crystal; space group; theory; result
FrCeAuS3; Cmcm; r2SCAN+rVV10; "m_e* (DOS) 34 m_e; effective density of states at the conduction band edge at 300 K 5e+21 cm⁻³; energy offset of the second conduction band from the first 0.00 eV; effective mass of holes 1.7 m_e; valence-band density-of-states effective mass 3.7 m_e; N_v at 300 K 1.8e+20 cm⁻³"
Rh2CrSn intermetallic; P4/mmm, No. 123; r²SCAN; "electric field gradient (EFG) V_zz at tin nuclei 3.18 ×10²¹ V/m²; tin electric field gradient (EFG) asymmetry parameter 0.00"